Computed values

[PBE] GdPt2AgZn2 (Imm2, no. 44), -1.2% (001) biaxial strain: total magnetic moment per atom = 1.19 μ_B/atom
[PBE] Sr2FeVO6 (P4/mmm), at 16 GPa: total magnetic moment per atom = 0.27 μ_B/atom
[LAK] FeBi (Cmcm, no. 63) (remark: not the ground state): total magnetic moment per atom = 0.00 μ_B/atom
[LDA] Fe2CoPd3Ni2 (Pmmm, no. 47), +1.5% (100) biaxial strain: total magnetic moment per atom = 1.22 μ_B/atom
[PBEsol] MnCu3 (Cmmm, no. 65) (remark: not the ground state): total magnetic moment per atom = 0.89 μ_B/atom
[PBEsol] RhCo (P4/mmm): total magnetic moment per atom = 1.07 μ_B/atom
[PBE] HfZrCo6B (P4mm, no. 99), -3.6% (100) biaxial strain: total magnetic moment per atom = 0.29 μ_B/atom
[LDA] FeSbS4 (Cm, no. 8), shear strain of +6.75% between the [010] and [001] directions: total magnetic moment per atom = 0.00 μ_B/atom
[PBE+U] schafarzikite (FeSb2O4): total magnetic moment per atom = 0.00 μ_B/atom
[r2SCAN] LaPdFeGe2 (F222, no. 22), -0.8% (001) biaxial strain: total magnetic moment per atom = 0.00 μ_B/atom
[LDA] FeSb (P63/mmc), spins ferromagnetic: total magnetic moment per atom = 0.64 μ_B/atom
[PBEsol] Eu2HgAl (Fm-3m): total magnetic moment per atom = 3.49 μ_B/atom